First-principles data

r²SCAN+rVV10 predicts that CO adsorbed on bare α-quartz SiO2(0001) with siloxane-bridge termination (molecularly adsorbed at 0.70 per nm²) has a minimum nonbonded C(ads)···O(surf) distance of 3.13 angstrom and a largest change in d(C–O) from the free to the adsorbed molecule of 0.000 angstrom.
r²SCAN+rVV10 predicts that 1,2,4-triazole adsorbed on bare α-MoO3(010) (molecularly adsorbed at 0.77 per nm²) has a minimum nonbonded C(ads)···O(surf) distance of 3.01 angstrom, a largest change in d(C–N) from the free to the adsorbed molecule of -0.004 angstrom, a largest change in d(C–H) from the free to the adsorbed molecule of -0.001 angstrom and a largest N-N bond length change, adsorbed minus free molecule of 0.001 angstrom.